Simulation summary

When C15H10BrClO3 (P-1) is calculated with r²SCAN+rVV10, the computed E$_g$ (direct) is 3.23 eV. We ran HSE06 on Ba1 C1 Cl2 N2 Sr1 (Cm) and found that its computed E$_g$ (direct) is 5.56 eV and its computed E$_g$ (with SOC) is 5.25 eV. We ran HSE06 on C$_{12}$H$_{16}$N$_2$O$_3$ (P$\bar{1}$) and found that its computed E$_g$ (direct) is 5.52 eV and its computed E$_g$ (with SOC) is 5.41 eV. When Ge1 H2 K1 (P1) is calculated with HSE06, the computed E$_g$ (direct) is 2.60 eV and the computed E$_g$ (with SOC) is 2.55 eV. When As2 Ga1 K2 (P2$_1$/c) is calculated with HSE06, the computed E$_g$ (direct) is 1.91 eV and the computed E$_g$ (with SOC) is 1.81 eV. We ran HSE06 on Ca2 Ni1 O6 Ru1 (C2/m) and found that its computed E$_g$ (direct) is 0.34 eV. We ran HSE06 on C$_{12}$H$_7$N$_3$OS (Cc) and found that its computed E$_g$ (direct) is 3.91 eV and its computed E$_g$ (with SOC) is 3.89 eV. When Bi2 Ca1 O6 Sc1 (R3) is calculated with HSE06, the computed E$_g$ (direct) is 1.03 eV and the computed E$_g$ (with SOC) is 0.74 eV. We ran HSE06 on Cl6 Mn1 Tl3 (P$\bar{1}$) and found that its computed E$_g$ (direct) is 0.98 eV and its computed E$_g$ (with SOC) is 0.91 eV. When Au2Se (Pn-3m) is calculated with HSE06, the computed E$_g$ (direct) is 2.90 eV, the computed E$_g$ (with SOC) is 2.62 eV and the computed minimum direct band gap with spin-orbit coupling is 2.62 eV. When Li2 Np1 O4 (Pnma) is calculated with HSE06, the computed E$_g$ (direct) is 3.71 eV. When K2PdBr2Cl2 (Cmmm) is calculated with HSE06, the computed E$_g$ (direct) is 2.52 eV and the computed E$_g$ (with SOC) is 2.47 eV. When Cl2 I4 K2 Re1 (C2/m) is calculated with r²SCAN+rVV10, the computed E$_g$ (direct) is 1.52 eV and the computed E$_g$ (with SOC) is 1.27 eV. When C16H18O4 (P21/c) is calculated with r²SCAN+rVV10, the computed E$_g$ (direct) is 3.57 eV. We ran HSE06 on Mn1 O3 W1 (R$\bar{3}$) and found that its computed E$_g$ (direct) is 0.64 eV. When Hf1 Mo1 O6 Sr2 (P2$_1$/c) is calculated with HSE06, the computed E$_g$ (direct) is 1.61 eV. When IrSiSe (P21/c) is calculated with HSE06, the computed E$_g$ (direct) is 1.75 eV, the computed E$_g$ (with SOC) is 1.59 eV and the computed minimum direct band gap with spin-orbit coupling is 1.73 eV. We ran HSE06 on F3 O3 V2 (P1) and found that its computed E$_g$ (direct) is 2.83 eV. We ran r²SCAN+rVV10 on C$_{13}$H$_{11}$IN$_2$O$_4$S (P$\bar{1}$) and found that its computed E$_g$ (direct) is 2.21 eV and its computed E$_g$ (with SOC) is 2.19 eV. When Cu1 F2 Na1 (R$\bar{3}$m) is calculated with HSE06, the computed E$_g$ (direct) is 4.96 eV and the computed E$_g$ (with SOC) is 3.58 eV. When Li3ScU2Se6 (C2/m) is calculated with HSE06, the computed E$_g$ (direct) is 0.66 eV. When C15H17NO4 (P21) is calculated with r²SCAN+rVV10, the computed E$_g$ (direct) is 3.59 eV. We ran HSE06 on N8 Pu1 Re2 Sr3 (P$\bar{3}$m1) and found that its computed E$_g$ (direct) is 2.13 eV. When C$_{12}$H$_{11}$BrN$_2$O$_2$ (P$\bar{1}$) is calculated with HSE06, the computed E$_g$ (direct) is 3.40 eV and the computed E$_g$ (with SOC) is 3.40 eV. We ran HSE06 on Al1 In2 Sb3 (I$\bar{4}$m2) and found that its computed E$_g$ (direct) is 0.94 eV, its computed E$_g$ (with SOC) is 0.70 eV and its computed minimum direct band gap with spin-orbit coupling is 0.70 eV. When Ca3Ag3SbP2 (P-62m) is calculated with HSE06, the computed E$_g$ (direct) is 0.10 eV, the computed E$_g$ (with SOC) is 0.08 eV and the computed minimum direct band gap with spin-orbit coupling is 0.08 eV. We ran HSE06 on Mn1 Na2 Se6 Ti2 (C2/m) and found that its computed E$_g$ (direct) is 1.02 eV. We ran HSE06 on C7H8IN (P212121) and found that its computed E$_g$ (direct) is 4.26 eV, its computed E$_g$ (with SOC) is 4.15 eV and its computed minimum direct band gap with spin-orbit coupling is 4.25 eV. When C11H9Cl2NO5 (P-1) is calculated with HSE06, the computed E$_g$ (direct) is 2.35 eV and the computed E$_g$ (with SOC) is 2.35 eV. When Br1 Cl1 S2 Sc2 (Pmm2) is calculated with HSE06, the computed E$_g$ (direct) is 3.10 eV and the computed E$_g$ (with SOC) is 3.03 eV. When Au1 Li1 Na2 Se2 (Ibam) is calculated with HSE06, the computed E$_g$ (direct) is 3.54 eV, the computed E$_g$ (with SOC) is 2.96 eV and the computed minimum direct band gap with spin-orbit coupling is 3.43 eV. When Ba3 Co1 O6 Sc1 (R$\bar{3}$c) is calculated with HSE06, the computed E$_g$ (direct) is 4.54 eV and the computed E$_g$ (with SOC) is 4.44 eV.